AM05 run on Ta4CN3 (space group Pm-3m) finished: N(E) within ~0.2 eV of EF = 0.426 states/eV per atom
DFT (PBE) run on TiSiO4 (space group Cmmm), -0.75% uniaxial strain along [100] finished: longest Ti–X distance (X = first-shell neighbor) = 2.016 Å, mean transverse normal strain = 0.127 %
DFT (PBE) run on Al1 As2 Ga3 Sb2 (space group R3m), ε_biax = +2.25% in the (0001) plane finished: out-of-plane strain ε⊥ for the (0001) orientation = -1.064 %
DFT (r2SCAN) run on CuInO2 (space group P4mm), on the lattice of CuGaO2 finished: N(E) within ~0.2 eV of EF = 0.317 states/eV per atom, mean magnitude of the group velocity on the Fermi surface = 5.381 10⁵ m/s
DFT-LDA run on Co (space group Fm-3m) (remark: doubtful) finished: ρ = 9.767 g/cm³; vs measured: density = 8.8 g/cm³ (fcc, 298 K)
PET-OMat-S (machine-learned potential) run on Ba1 S3 Zr1 (space group P6_3/mmc) finished: elastic modulus C11 = 74.03 GPa, elastic modulus C12 = 30.97 GPa, elastic modulus C13 = 13.17 GPa, elastic modulus C33 = 93.75 GPa, elastic modulus C44 = -9.86 GPa
PET-MAD-S 1.6 (machine-learned potential) run on As3 Ga2 In4 Sb3 (space group Cm) finished: elastic Debye temperature θD = 230.8 K
DFT (PBEsol) run on delafossite ScCuO2 (space group R-3m), 3 GPa (remark: without LO-TO splitting) finished: highest optical phonon frequency at Γ = 709 1/cm
DFT (PBE) run on Ge3 Mo5 (space group I4/mcm), ε_biax = -1.6% in the (001) plane finished: out-of-plane strain ε⊥ for the (001) orientation = 1.301 %
DFT (PBEsol) run on NaCl-type SmO finished: magnetic moment per atom = 2.91 Bohr magnetons per atom
DFT (PBEsol) run on Lu2 Se3 (space group R-3c) finished: effective mass of electrons = 0.67 m_e
DFT (PBEsol) run on zinc blende CuBr (remark: doubtful) finished: arithmetic mean of the Voigt and Reuss shear moduli = 12.17 GPa, isotropic Young's modulus in the Voigt–Reuss–Hill (VRH) scheme = 34.21 GPa, elastic modulus C11 = 69.11 GPa, elastic modulus C12 = 55.89 GPa, elastic modulus C44 = 18.29 GPa, Poisson's ratio from the Hill-averaged bulk and shear moduli = 0.405; vs measured: C11 = 43.5 GPa, C12 = 34.9 GPa, C44 = 14.7 GPa
DFT (PBEsol) run on Hf1 N2 Zr1 (space group P4/mmm), at the lattice parameters of ZrTiN2 finished: N(E) within ~0.2 eV of EF = 0.272 states/eV per atom, mean magnitude of the group velocity on the Fermi surface = 11.20 10⁵ m/s, arithmetic mean of the Voigt and Reuss shear moduli = 203.9 GPa, isotropic Young's modulus in the Voigt–Reuss–Hill (VRH) scheme = 520.4 GPa, elastic modulus C11 = 649.0 GPa, elastic modulus C12 = 365.4 GPa
DFT (r2SCAN) run on C1 N1 Th1 (space group C2/m), (100) in-plane biaxial strain of +2%, no out-of-plane cell relaxation finished: static dielectric constant κ = 21.3
DFT (PBE) run on GeSb2STe3, sheet finished: calculated bandgap = 0.45 eV
DFT (PBEsol) run on Cl1 Ni2 P1 (space group P3m1) finished: mean atomic volume = 14.7 Å3/atom
DFT (PBEsol) run on Fe2S3 (space group R-3c) finished: lattice constant a = 5.764 Å, cell parameter along the c axis = 13.71 Å, ρ = 5.249 g/cm³, avg. NN distance rNN = 2.212 Å; vs measured: Fe2S3 (cubic): density = 4.246 g/cm³
PBEsol+D3(BJ)+SOC run on Ge1 Sb4 Sn1 Te8, freestanding sheet, uniaxial ΔL/L0 = +1.6% along the in-plane direction orthogonal to a shortest lattice vector (remark: doubtful) finished: work function Φ = 5.08 eV
DFT-LDA run on Pb1 S1, freestanding sheet finished: effective mass of electrons = 0.15 m_e
DFT (PBE) run on C1 N1 Nb1 Ta1 (space group Pmm2) finished: mean atomic volume = 11.2 Å3/atom
PBE+D3(BJ) run on SnO (space group Pmn21), +2.25% shear strain between [001] and [100] finished: strain energy per atom = 0.701 meV per atom, shear stress σs = 0.536 GPa
SevenNet-0 (machine-learned potential) run on TaNb2C3 (space group P-3m1) finished: formation energy from the elements = -0.57 eV per atom
DFT (r2SCAN) run on Ge2 Si4 W3 (space group Fmm2), ε_biax = -1.6% in the (010) plane finished: lattice constant a = 4.524 Å, unit-cell edge length b = 13.88 Å, cell parameter along the c axis = 7.799 Å, ρ = 10.98 g/cm³, avg. NN distance rNN = 2.577 Å, shortest Si–neighbor distance in the first coordination shell = 2.554 Å
DFT (PBEsol) run on Ag1 Au1 Sb2 (space group Cmmm), 1.5 GPa finished: N(E) within ~0.2 eV of EF = 0.386 states/eV per atom, mean magnitude of the group velocity on the Fermi surface = 12.22 10⁵ m/s
PET-OMat-S (machine-learned potential) run on S1 Se3 Te2 Zn6 (space group P3m1) finished: bulk modulus B = 51 GPa
DFT (PBE) run on C1 Ge7 Pb2 Si6 (space group P3m1) (remark: doubtful: it includes the strain energy of another functional's geometry) finished: formation energy from the elements = 0.34 eV per atom
CHGNet 0.3.0 (machine-learned potential) run on Hf1 O8 Ta1 Ti2 (space group Cmmm) finished: arithmetic mean of the Voigt and Reuss shear moduli = 62.81 GPa, isotropic Young's modulus in the Voigt–Reuss–Hill (VRH) scheme = 168.8 GPa, Poisson's ratio from the Hill-averaged bulk and shear moduli = 0.344, speed of sound (longitudinal, polycrystalline) = 6.157 km s⁻¹, polycrystalline transverse sound velocity = 3.006 km s⁻¹, elastic Debye temperature θD = 444.0 K
DFT (PBE) run on Ba1 Ca1 Cd4 Sb4 (space group P2/m), +3% uniaxial strain parallel to [010] finished: mean atomic volume = 31.9 Å3/atom
optB88-vdW run on Al5 In1 P6 (space group P31m) finished: reciprocal of the direction-averaged inverse hole effective mass = 0.404 m_e
SevenNet-0 (machine-learned potential) run on C2 O6 Sn1 (space group C2) finished: wavenumber of the lowest-lying optical phonon at the Brillouin zone centre (negative if imaginary) = 97.68 1/cm
revPBE run on B1 SiC (remark: doubtful: it includes the strain energy of another functional's geometry) finished: relative energy vs. the sphalerite-type polymorph = 754.4 meV per atom
DFT (PBEsol) run on CuInSe2 (space group P-4m2), +2% biaxial strain in the (001) plane, other dimensions held finished: strain energy per atom = 7.445 meV per atom, mean in-plane stress σ∥ (positive = tensile) = 2.482 GPa